Computed values

Crystal & Method & Remark & Adsorption energy from the free atom (negative if bound) [eV] \\
\hline
Ag_1 on Rh(111) & GGA-PBEsol & the same calculation in r2SCAN+rVV10 missed its lab check on metal adatoms & -2.789 \\
Rh_1 on Mo(211) & GGA-PBEsol & the same calculation in r2SCAN+rVV10 missed its lab check on metal adatoms & -7.036 \\
lone Hf adatom on an octahedrally coordinated (1T) SnS$_2$ monolayer & r2SCAN+rVV10 & this method missed its lab check on metal adatoms; may depend on the cell and k-mesh & -6.610 \\
single W atom adsorbed on the Ag(111) surface at a biaxial tensile strain of 1.5% & GGA-PBEsol & the same calculation in r2SCAN+rVV10 missed its lab check on metal adatoms & -2.757 \\
a single Au adatom on Cu(111) under 3% of biaxial compression & RPBE & the same calculation in r2SCAN+rVV10 missed its lab check on metal adatoms & -2.333 \\
Zn_1 on Re(0001) & RPBE & the same calculation in r2SCAN+rVV10 missed its lab check on metal adatoms & -1.180 \\
single Ru atom adsorbed on the Pt(111) surface at a biaxial tensile strain of 1.5% & r2SCAN+rVV10 & this method missed its lab check on metal adatoms; the slab's magnetism may be an artefact & -4.966 \\
adsorbed Ta monomer on compressively strained W(110) (1.5%, biaxial) & r2SCAN+rVV10 & this method missed its lab check on metal adatoms & -7.385 \\
a single C adatom on bare RuO2(110) & r2SCAN+rVV10 & not checked against measurements; the adatom is metastable, as it's lower once it enters or rearranges the surface; the slab's magnetism may be an artefact & -5.868 \\
a single Cu adatom on monolayer 1T-PtS2 & r2SCAN+rVV10 & this method missed its lab check on metal adatoms; may depend on the cell and k-mesh & -2.256 \\
one Al adatom on monolayer WSe$_2$ stretched biaxially by 1.5% & GGA-PBEsol & the same calculation in r2SCAN+rVV10 missed its lab check on metal adatoms & -1.249 \\
single Co adatom on Ta(110) with Mg in a quarter of its top layer & RPBE & the same calculation in r2SCAN+rVV10 missed its lab check on metal adatoms; functionals disagree on its spin; the added element's arrangement is assumed & -4.441 \\